| crystal | case | theory | remark | result |
|---|---|---|---|---|
| gas-phase conversion of RuH(O)F$_{3}$ to RuH$_{2}$(O)F$_{2}$ via protonolysis by H$_{2}$ with release of HF | - | r2SCAN-D4//ωB97X-D3(BJ) | the same calculation in ωB97M-V missed its lab check on transition metals' reaction enthalpies; a species has a lower, rearranged form | 298 K reaction enthalpy -19.4 kJ/mol |
| gas-phase conversion of SiH$_{2}$Cl$_{2}$ to SiH$_{3}$Cl via protonolysis by H$_{2}$ with release of HCl | - | PBE0-D3(BJ)//ωB97X-D3(BJ) | - | 298 K reaction enthalpy 80.9 kJ/mol |
| gas-phase silyl group transfer between ReCl$_{5}$ and SiH$_{2}$Cl$_{2}$ producing Re(SiHCl$_{2}$)Cl$_{4}$ and HCl | - | ωB97M-V//ωB97X-D3(BJ) | not checked against measurements; strong spin-orbit coupling is left out; an atom bridges the metal and another atom in the product | 298 K reaction enthalpy 28.6 kJ/mol; ΔG$_{rxn}$ (100 °C, 1 bar) 31.9 kJ/mol; ΔG$_{rxn}$ (200 °C, 1 bar) 33.4 kJ/mol; ΔG$_{rxn}$ (300 °C, 1 bar) 34.8 kJ/mol; ΔG$_{rxn}$ (400 °C, 1 bar) 36.2 kJ/mol |
| gas-phase conversion of BClI$_{2}$ to BI$_{3}$ via protonolysis by HI with release of HCl | - | PW6B95-D3(BJ)//ωB97X-D3(BJ) | - | 298 K reaction enthalpy 23.1 kJ/mol |
| gas-phase oxidative addition NbCp(CO)3 + H2O → NbHCp(OH)(CO)3 | - | r2SCAN-D4//ωB97X-D3(BJ) | the same calculation in ωB97M-V missed its lab check on transition metals' reaction enthalpies | 298 K reaction enthalpy -61.1 kJ/mol |
| the gas-phase ligand exchange Pt(CH3)2(CO)2 + GeH4 → PtH(CH3)(CO)2 + GeH3CH3 | - | ωB97M-V//ωB97X-D3(BJ) | not checked against measurements | 298 K reaction enthalpy -30.3 kJ/mol; ΔG$_{rxn}$ (100 °C, 1 bar) -37.6 kJ/mol; ΔG$_{rxn}$ (200 °C, 1 bar) -39.8 kJ/mol; ΔG$_{rxn}$ (300 °C, 1 bar) -42.2 kJ/mol; ΔG$_{rxn}$ (400 °C, 1 bar) -44.5 kJ/mol |
| gas-phase conversion of SiH$_{2}$Cl$_{2}$ to SiH$_{2}$ClSCH$_{3}$ via protonolysis by CH$_{3}$SH with release of HCl | - | PBE0-D3(BJ)//ωB97X-D3(BJ) | - | 298 K reaction enthalpy 27.4 kJ/mol |
| the gas-phase ligand exchange Ta(N(CH3)2)5 + Al(CH3)3 → Ta(N(CH3)2)4(CH3) + Al(N(CH3)2)(CH3)2 | - | ωB97M-V//ωB97X-D3(BJ) | not checked against measurements | 298 K reaction enthalpy -5.3 kJ/mol; ΔG$_{rxn}$ (100 °C, 1 bar) -10.9 kJ/mol; ΔG$_{rxn}$ (200 °C, 1 bar) -12.4 kJ/mol; ΔG$_{rxn}$ (300 °C, 1 bar) -14.0 kJ/mol; ΔG$_{rxn}$ (400 °C, 1 bar) -15.5 kJ/mol |
| gas-phase silylation Rh(Me-amd)(CO)2 + Si2H6 → Rh(SiH3)(CO)2 + SiH3N(C(CH3)(NCH3))(CH3) | Me-amd: N,N'-dimethylacetamidinate | ωB97M-V//ωB97X-D3(BJ) | not checked against measurements | 298 K reaction enthalpy 16.8 kJ/mol; ΔG$_{rxn}$ (100 °C, 1 bar) 7.2 kJ/mol; ΔG$_{rxn}$ (200 °C, 1 bar) 4.7 kJ/mol; ΔG$_{rxn}$ (300 °C, 1 bar) 2.3 kJ/mol; ΔG$_{rxn}$ (400 °C, 1 bar) -0.1 kJ/mol |
| gas-phase addition Mo((CH3)3CN)2Cl2 + BCl3 → Mo(BCl2NC(CH3)3)((CH3)3CN)Cl3 | - | ωB97M-V//ωB97X-D3(BJ) | not checked against measurements | 298 K reaction enthalpy -63.9 kJ/mol; ΔG$_{rxn}$ (100 °C, 1 bar) 7.0 kJ/mol; ΔG$_{rxn}$ (200 °C, 1 bar) 26.5 kJ/mol; ΔG$_{rxn}$ (300 °C, 1 bar) 45.8 kJ/mol; ΔG$_{rxn}$ (400 °C, 1 bar) 65.1 kJ/mol |
| metathesis reaction InHCl$_{2}$ + BH$_{3}$ → InH$_{2}$Cl + BH$_{2}$Cl in the gas phase | - | r2SCAN-D4//ωB97X-D3(BJ) | not checked against measurements | 298 K reaction enthalpy 5.7 kJ/mol |
| gas-phase abstraction pathway from IrH(CO)$_{4}$ + NH$_{2}$ to Ir(CO)$_{4}$ + NH$_{3}$ | - | PBE0-D3(BJ)//ωB97X-D3(BJ) | the same calculation in ωB97M-V missed its lab check on transition metals' reaction enthalpies; strong spin-orbit coupling is left out | 298 K reaction enthalpy -143.6 kJ/mol |